Calculated properties

At the PBEsol on rescaled r²SCAN geometries level, a freestanding 1.08-nm-thick (001)-oriented thin film of zirconium trialuminide [I4/mmm, no. 139] (D023 structure, 7 atomic layers, both faces Al-terminated and cut 2.14 Å above the next Al/Zr layer) (remark: not checked against measurements) shows an excess energy over the bulk crystal (0 K, surplus atoms referred to Al metal) of 0.281 eV/atom and an excess energy per nominal surface area (0 K, surplus atoms referred to Al metal) of 1.42 J/m².
At the RPBE on rescaled r²SCAN geometries level, a freestanding 0.75-nm-thick (100)-oriented thin film of OsAl [Pm-3m, no. 221] (5 atomic layers, both faces Al-terminated) (remark: not checked against measurements) shows an excess energy over the bulk crystal (0 K, surplus atoms referred to Al metal) of 0.185 eV/atom and an excess energy per nominal surface area (0 K, surplus atoms referred to Al metal) of 0.81 J/m².
According to RPBE on rescaled r²SCAN geometries, a freestanding 1.03-nm-thick (100)-oriented thin film of ditantalum silicide [I4/mcm, no. 140] (10 atomic layers, both faces Si-terminated) (remark: not checked against measurements) has an excess energy over the bulk crystal (0 K, surplus atoms referred to diamond Si) of 0.380 eV/atom and an excess energy per nominal surface area (0 K, surplus atoms referred to diamond Si) of 1.91 J/m².
According to PBEsol on rescaled r²SCAN geometries, a free-standing 0.86 nm diameter [110] nanowire of Nb3Al [Pm-3n] (24 atoms per repeat, as Al6Nb18) (remark: not checked against measurements) has an excess energy over the bulk crystal (0 K) of 1.237 eV/atom and an excess energy per nominal surface area (0 K) of 2.45 J/m².